First-principles data

defect complex of an oxygen vacancy and an added hydrogen atom near the a-Al2O3/a-SiO2 heterointerface (at a depth of 2.6 Å in amorphous Al2O3 from interface 1) was studied in TASK (remark: one site in one model; a metastable level in HSE06; includes a wider rearrangement of the stack; the same calculation in HSE06 missed its lab check), where its Fermi level above the amorphous Al2O3 VBM at which charge states +1 and 0 have equal formation energy equals 4.73 eV.
Within optB88-vdW//rev-vdW-DF2, the SiH3Cl* → SiH3* + Cl* step on NiSi2(111) with Si termination and 9.5 Cl per nm² preadsorbed (A = 1.15 nm²) (remark: the same calculation in rev-vdW-DF2 missed its lab check on clean surfaces' barriers; the surface itself rearranges; the layer rearranges into a higher form than its reference, and a lower one may exist) is found to have an ETS − EIS, with the adsorbed reactant as initial state of 2.99 eV, a reverse Ea relative to isolated adsorbed products of 1.79 eV and an apparent activation energy relative to the gas-phase reactant of 2.65 eV.
Rh(CH2CHCH2) on the Si-terminated RhSi(011) surface (MnP type, axes b < a < c) with a precoverage of 15.2 Si per nm² (A = 1.58 nm²) was studied in optB88-vdW//rev-vdW-DF2 (remark: the same calculation in rev-vdW-DF2 missed its lab check on clean surfaces), where its formation energy (reference species: Rh(s), CH4(g), H2(g)) equals 1.47 eV and its adsorption energy penalty vs. the clean surface (positive = weaker binding) equals -0.58 eV.
ruthenium diffusing through bulk rhodium was studied in RPBE (remark: the same calculation in r2SCAN missed its lab check; not relaxed in its magnetic state), where its Ru–V pair migration energy (Rh sites) equals 2.08 eV.
Ta substituting for Ru at the coincidence interface of RuAl(110) with O-terminated α-quartz SiO2(0001) (one solute atom per 1.26 nm², matched at 10:6 surface cells, rotated by 0°, SiO2 strained by 1.1% and -1%) was studied in RPBE (remark: the same calculation in r2SCAN missed its lab check; an idealized interface, with no sites tried inside the SiO2; the partner has distorted; the host has moments that may be an artifact; the interface was relaxed in a higher electronic state; the conductor would break within itself first; the fracture surfaces are metastable; the bare oxygen-rich face may have a lower form), where its Rice-Wang change in work of separation per solute atom, solute on the RuAl fracture surface (negative if embrittling) equals 0.21 eV.
An ordered monolayer of the alcohol C18H38O (R-OH → RO* + ½ H2, R = octadecyl) on bare NiAl(110) (3.46 molecules per nm², 2 per cell) was studied in optB88-vdW on rev-vdW-DF2 geometries (remark: not checked against measurements), where its monolayer formation energy per molecule from the uncoated substrate and the vapor (negative values favorable) equals -3.01 eV.
Within HSE06 on r²SCAN+rVV10 geometries, rock salt GaN with Ca on 18.8% of the cation sites and compensating vacancies on 6.25% of the N sites (stress-free, one quasi-random Ga39Ca9N45 cell) (remark: not checked against measurements) is found to have a highest occupied level relative to that of the wurtzite phase, aligned at the anions of 0.24 eV and a conduction band edge position relative to the wurtzite conduction band edge, aligned at the anions of 0.79 eV.
Within r²SCAN on HSE06 geometries, an O–W defect pair (O_i–W_Hf) in monoclinic HfO2 (No. 14) (charge -1, spin 1/2, about C1 symmetry, nucleus: Hf with 8 O at 2.06 to 2.44 Å, 3.4 Å from the atom with the most spin) is found to have a spin density integrated over the atom's Voronoi cell of 0.005 electrons.
Within rev-vdW-DF2 + harmonic transition-state theory, Cl in-diffusion at Si-terminated C54 TiSi2(111) (axes a < b < c, 1.5 Cl atoms/nm², from its most stable site on the surface to that 2.15 to 4.3 Å deep) (remark: not checked against measurements; the clean surface is partly reconstructed; the saddle leads to a state with a displaced host atom) is found to have a lg(k/s⁻¹) at 200 °C of -39.9, a lg(k/s⁻¹) at 300 °C of -30.8 and a lg(k/s⁻¹) at 400 °C of -24.4.
Within DFT-r2SCAN, an O atom (neighbours Ga at 1.83 Å (which has 3 O), Ga at 1.88 Å (4 O), In at 2.47 Å (6 O); 3.23 Å from the defect) at an O vacancy (charge +1; the missing O was bonded to 1 In and 2 Ga; nearest metals Ga at 1.8 Å, In at 2.0 Å, Ga at 2.2 Å, Zn at 3.0 Å and In at 3.2 Å) in amorphous In-Ga-Zn-O (In:Ga:Zn = 2:3:1) (remark: not checked against measurements; a learned potential made the glass; this form is never the stable one in HSE06) is found to have a ¹⁷O isotropic hyperfine coupling constant of -46.4 MHz, a principal value of A(¹⁷O) with the smallest magnitude of -36.1 MHz, an intermediate-magnitude principal component of the oxygen-17 hyperfine interaction of -36.3 MHz and a principal ¹⁷O hyperfine coupling constant of largest magnitude of -66.8 MHz.
non-polar orthorhombic (Pbcn) Hf0.5Zr0.5O2 with N on 1.56% of the anion sites and F on 1.56% of the anion sites (stress-free, one quasi-random Hf16Zr16O62NF cell) was studied in HSE06 on r²SCAN+rVV10 geometries (remark: not checked against measurements), where its total energy relative to the ferroelectric orthorhombic phase (Pca21) equals 29.9 meV per formula unit.
Within r²SCAN+rVV10, an interstitial Na atom (Na_i) in rock-salt PbS is found to have a QTAIM charge of the Na atom with the defect in the +1 charge state of 0.81 e.
Within rev-vdW-DF2, the reaction IrF6* + B* → IrF5* + BF* on Ir(100) (remark: this method missed its lab check) is found to have an activation energy relative to the separately adsorbed reactants of 0.65 eV.
Within DFT-PBEsol, Al3Ru2 (No. 139) (Os2Al3-type, (001)[010] shear, other stress components relaxed) is found to have a Cauchy shear stress at 1.4% shear strain of 1.68 GPa, a Cauchy shear stress at 3.5% shear strain of 4.20 GPa, a Cauchy shear stress at 7% shear strain of 8.21 GPa, a Cauchy shear stress at 10.5% shear strain of 11.8 GPa, a Cauchy shear stress at 14% shear strain of 14.8 GPa and a Cauchy shear stress at 17.5% shear strain of 16.2 GPa.
Within harmonic transition-state theory on optB88-vdW//rev-vdW-DF2, the reaction Ru(Me-amd)2(CO)2* → Ru(Me-amd)(CO)2* + Me-amd* on Al-terminated RuAl(100) precovered with 22.3 Ru per nm² (1.61 nm² cell, Me-amd: N,N'-dimethylacetamidinate) (remark: the same calculation in rev-vdW-DF2 missed its lab check on clean surfaces' barriers; the surface itself rearranges; the layer rearranges into a higher form than its reference, and a lower one may exist; the search may have missed a lower arrangement of the layer; no saddle, as the path falls straight to the products; may be too fast, as any rise to the separated fragments isn't counted) is found to have a log₁₀ of the surface reaction probability per collision from the gas phase at 300 °C of 0.0.
Be on B's site next to a vacancy of N in h-BN (P63/mmc) (at the measured lattice, charge -1, spin 1/2, about C2v symmetry, nucleus: Be with 2 N at 1.58 Å, part of the defect, 2.23 Å from the atom with the most spin) was studied in DFT-HSE06, where its isotropic hyperfine coupling constant for ⁹Be equals 0.83 MHz, its axial component b of the beryllium-9 hyperfine tensor (A∥ = A_iso + 2b) equals -0.74 MHz, its spin density integrated over the atom's Voronoi cell equals 0.090 electrons and its l = 1 component of the spin population in the atom's PAW sphere equals 0.020 electrons.
One Ne atom in amorphous MgAl2O4 (at one cell's lowest site, centred 2.33 Å from the nearest atom of the undisturbed glass, closest contact Ne to O 2.49 Å) was studied in rev-vdW-DF2 on r²SCAN+rVV10 geometries (remark: not checked against measurements; a learned potential made the glass), where its binding energy of the dissolved species in the host (free gas as zero, negative if bound) equals 0.66 eV.
the CH4/NiSi(111) adsorption system (Ni/Si-terminated, 5.2 CH3/nm² preadsorbed) (A = 1.16 nm²) was studied in rev-vdW-DF2, where its Bader charge on the adsorbate (net) equals -0.01 e, its adsorption-induced work function shift Δφ equals -0.02 eV and its highest unscaled harmonic adsorbate frequency ω_max equals 3052 cm⁻¹.
the aqueous ionization of [Ru(C2HO4)(H2O)5]⁺ to [Ru(C2O4)(H2O)4] and H⁺ accompanied by H2O loss (ligand, in any protonation state: oxalate) was studied in ωB97M-V/C-PCM//B3LYP-D4 with no outer waters and a literature proton hydration energy (remark: the same calculation in ωB97M-V/SMD missed its lab check), where its pK_a at 25 °C equals -0.9.
the gas-phase abstraction Ti(N(CH3)2)3Cp + OH → Ti(CH3NCH2)(N(CH3)2)2Cp + H2O was studied in ωB97X-D3(BJ), where its Ti Hirshfeld charge (first product) equals 0.32 e, its O-H distance (new bond, second product) equals 0.96 Å, its Mayer bond order of the second product's new oxygen–hydrogen bond equals 1.00 and its Hirshfeld charge on O in the second product equals -0.33 e.
AlH3(N(CH3)3)* dissociation to AlH3* and N(CH3)3* on a molybdenum (110) surface precovered with 8.0 Cl nm⁻² (A = 1.12 nm²) was studied in optB88-vdW//rev-vdW-DF2 (remark: the same calculation in rev-vdW-DF2 missed its lab check on clean surfaces' barriers; the barrier may be too high, as the path starts above the reactants' lowest state; the layer rearranges into a higher form than its reference, and a lower one may exist; only an estimate, as no saddle converged), where its apparent activation energy relative to the gas-phase reactant equals 0.49 eV.
A C atom (bonded to 4 Si at 1.80 to 1.91 Å; 1.8 Å from the defect's centre; 0.3 Å into the 4H-SiC from the interface) at a Si dangling bond (backed by three C) (charge +1; 0.6 Å into the 4H-SiC from the interface) in a stack of SiO2 on 4H-SiC(1-100) was studied in HSE06 ΔSCF (remark: atoms' shifts narrowly missed their lab check; one small model of the interface), where its XPS binding-energy shift of C 1s from the same atom's defect-free value equals 1.06 eV.
the aqueous conversion of [Co(C2H7O7P2)(H2O)4]²⁺ (octahedral, singlet, ligand bound by 2 phosphoryl O, protonated at alcohol O and phosphoryl O ×3) to [Co(C2H7O7P2)(H2O)5]²⁺ (octahedral, quintet, ligand bound by 1 phosphoryl O, protonated at phosphoryl O ×4) (balanced by liquid water; ligand, in any protonation state: 1-hydroxyethane-1,1-diphosphonate) was studied in PBE0-D3(BJ)/SMD//B3LYP-D4 with no outer waters (remark: not checked against measurements), where its standard free energy change ΔG° at 25 °C equals -0.8 kJ/mol.
A Zn atom (bonded to 4 O at 1.97 to 2.07 Å) in amorphous Ga-Zn oxide (Ga:Zn = 5:1) (defect-free, quenched sample 4) was studied in r²SCAN with semicore states (remark: such values missed their lab check; a learned potential made the glass), where its ⁶⁷Zn quadrupolar coupling constant C_Q equals -11.8 MHz.